{"compound": "Sr2TeBr2", "space_group": "R-3m", "system": "neutral Br-on-Te antisite, 35-site supercell, all Δμ = 0 relative to the elemental phases", "method": "MACE-MPA-0+D3(BJ) (machine-learned potential)", "defect formation energy [eV]": -0.2}
{"compound": "AgGeSiP3", "space_group": "P1", "method": "optPBE-vdW", "D(E) averaged from about 0.4 eV below to about 0.4 eV above E_F [states/eV per atom]": 0.148}
{"compound": "V2Pd9Bi", "space_group": "P4/mmm", "system": "neutral vacant Pd site (site 3 of 4), 24-site supercell, all Δμ = 0 relative to the elemental phases", "method": "PBEsol", "defect formation energy [eV]": 2.0}
{"compound": "Pt5Pd3", "space_group": "R-3m", "method": "vdW-DF-C09", "D(E) averaged from about 0.4 eV below to about 0.4 eV above E_F [states/eV per atom]": 1.609}
{"compound": "Ga4Al4NP7", "space_group": "P1", "system": "Cd substitutional on Ga (site 1 of 4), 1 out of 8", "method": "HSE06", "theoretical largest gap near E_F [eV]": 0.570, "theoretical ε(lowest unoccupied) − ε(highest occupied) [eV]": 0.000}
{"compound": "arsenic(III) telluride", "space_group": "P-1", "system": "Bi substitutional on As, 1 out of 18", "method": "LDA", "substitutional energy [eV]": -0.2}
{"compound": "NbMoCo8Al2", "space_group": "P3m1", "system": "neutral Mo-on-Al antisite (next to 3 Al, 12 Co and 1 Mo), 36-atom simulation cell", "method": "r²SCAN+rVV10", "D(E) averaged from about 0.4 eV below to about 0.4 eV above E_F [states/eV per atom]": 0.955, "spin polarization around the Fermi energy [%]": -39.69, "largest single-site spin moment (m_max) [Bohr magnetons]": 1.843}
{"compound": "Co2Pd2Ni3", "space_group": "R3m", "method": "r²SCAN", "D(E) averaged from about 0.4 eV below to about 0.4 eV above E_F [states/eV per atom]": 1.045, "spin polarization around the Fermi energy [%]": -69.34, "largest single-site spin moment (m_max) [Bohr magnetons]": 2.096}
{"compound": "Sc5SiS4", "space_group": "I4/m", "system": "Ni substituting for Si, 1 in 4", "method": "HSE06", "D(E) averaged from about 0.4 eV below to about 0.4 eV above E_F [states/eV per atom]": 0.317}
{"compound": "MoW3Rh8", "space_group": "Cm", "method": "SevenNet-0 (machine-learned potential)", "volume per atom [Å3/atom]": 15}
{"compound": "NbRhCoGa", "space_group": "I-4m2", "method": "HISS", "D(E) averaged from about 0.4 eV below to about 0.4 eV above E_F [states/eV per atom]": 0.108, "Voigt–Reuss–Hill shear modulus [GPa]": 108.9, "Hill-averaged Young's modulus [GPa]": 283.2, "c11 [GPa]": 319.3, "c12 [GPa]": 184.5, "c13 [GPa]": 185.2}
{"compound": "SrRuGe3", "space_group": "I4mm", "system": "(100)-oriented surface, 13.3 Å thick film", "method": "vdW-DF-cx", "remark": "doubtful: it includes the strain energy of another functional's geometry", "surface energy [J/m2]": 1.1}